Calculated properties

| Formula | Case | Theory | Remark | Result |
|---|---|---|---|---|
| CH₂CH₂OH adsorbed on F-precovered Ir(111) with 11.6 F atoms per nm² | 1.03 nm² cell | rev-vdW-DF2 | - | adsorbate net charge from Bader charge analysis 0.28 e; change in work function due to adsorption -1.02 eV; highest unscaled harmonic adsorbate frequency ω_max 3200 cm-1 |
| SiHN(C(CH3)(NCH3))(CH3) adsorbed on Ni/Si-terminated NiSi(111) | - | rev-vdW-DF2 | the surface itself rearranges | adsorbate net charge from Bader charge analysis -1.39 e; ΔWF on adsorption, 1.16 nm² per adsorbate -0.93 eV; highest unscaled harmonic adsorbate frequency ω_max 3018 cm-1 |
| atomic H adsorbed on Al/Ni-terminated NiAl(110) precovered with 1.8 Ni(Cp) per nm² | 1.64 nm² cell | rev-vdW-DF2 | - | adsorbate net charge from Bader charge analysis -0.42 e; change in work function due to adsorption 0.00 eV; highest unscaled harmonic adsorbate frequency ω_max 1093 cm-1 |
| BBB(ads) on Al-terminated CuAl₂(001), θ phase | - | rev-vdW-DF2 | - | adsorbate net charge from Bader charge analysis -3.42 e; ΔWF on adsorption, 1.46 nm² per adsorbate 0.40 eV; highest unscaled harmonic adsorbate frequency ω_max 1230 cm-1 |
| pyrrole adsorbed on amorphous SiO2 with 2.1 OSiMe3 and 2.1 OH per nm² | coverage 0.69 per nm², intact | r²SCAN+rVV10 | distant slab atoms move, so it may depend on the cell's size; one small patch, and a learned potential made the glass; the surface is metastable, as it has a lower form | Q_Bader(adsorbate), net 0.01 e; adsorption-induced change in vacuum level, ΔE_vac 0.24 eV |
| Mo(110) with adsorbed cyclo-C(CHC)CHCHCHCH | - | rev-vdW-DF2 | - | adsorbate net charge from Bader charge analysis -1.87 e; ΔWF on adsorption, 1.12 nm² per adsorbate -0.59 eV; highest unscaled harmonic adsorbate frequency ω_max 3081 cm-1 |
| Ta(C2H5)I4 adsorbed on Al-terminated Al3Ta(110) | - | rev-vdW-DF2 | - | adsorbate net charge from Bader charge analysis -2.02 e; ΔWF on adsorption, 1.4 nm² per adsorbate 1.02 eV; highest unscaled harmonic adsorbate frequency ω_max 2999 cm-1 |
| HCOOH/Cu(111), clean surface | coverage 1.14 per nm², intact | r²SCAN+rVV10 | - | Q_Bader(adsorbate), net -0.05 e; adsorbate-induced work function change -0.72 eV |